{"formula": "(0001) face of beta-Si3N4 carrying 6.0 NH2 sites and 6.0 NH sites per nm²", "case": "band of the twist of NH2 bonded to Hf and Si (mixed with the rock of NH2 bonded to Hf and Si; the lower in wavenumber of 2 such; one mode per cell) at the reacting site after the step N-HfCl2(NH2)* + NH3 → N-HfCl(NH2)2* + HCl (earlier: HfCl4 binds at N-H and loses Cl as HCl, then NH3 replaces the grafted group's Cl with NH2, releasing HCl), cell covering 1.5 square nanometres", "xc": "rev-vdW-DF2", "remark": "not checked against measurements; the product may have lower forms", "infrared band strength per cell for out-of-plane polarisation [km/mol]": 0.0}
{"formula": "Q³ α-cristobalite SiO2(101) surface (4.9 SiOH nm⁻²)", "case": "band of the symmetric C-H stretch of CH3 bonded to C (mixed with the symmetric C-H stretch of CH2 bonded to C and N; 2 modes per cell) at the reacting site after the step O-SiMe3* + SiH2(NEt2)2 → O-SiH2(NEt2)* + SiMe3(NEt2) (earlier: SiMe3(NMe2) binds at O-H and loses NMe2 as HNMe2), cell covering 1.6 square nanometres", "xc": "rev-vdW-DF2", "remark": "not checked against measurements; the product may have lower forms", "infrared band strength per cell for out-of-plane polarisation [km/mol]": 8.7}
{"formula": "clean Ru(0001) surface", "case": "band of the rock of CH3 bonded to N (mixed with the antisymmetric N-C stretch of CH3 bonded to N; the 2nd highest in wavenumber of 4 such; 13 modes per cell) at the reacting site after the step Ta(NMe2)5 → Ta(NMe2)4* + NMe2*, cell covering 1.0 square nanometres", "xc": "GGA-PBEsol", "remark": "not checked against measurements; another conformer than in r2SCAN+rVV10; the product may have lower forms", "infrared band strength per cell for out-of-plane polarisation [km/mol]": 4.1}
{"formula": "Si(100)-(2×1)-H phase with all dimers doubly occupied as H–Si–Si–H", "case": "band of the rock of CH3 bonded to C (the 2nd highest in wavenumber of 5 such; 4 modes per cell) at the reacting site after the step Si-H* + Mo(NtBu)2(NMe2)2 → Si-Mo(NtBu)2(NMe2)* + HNMe2, cell covering 1.2 square nanometres", "xc": "GGA-PBEsol", "remark": "not checked against measurements; the product may have lower forms", "infrared band strength per cell for out-of-plane polarisation [km/mol]": 0.2}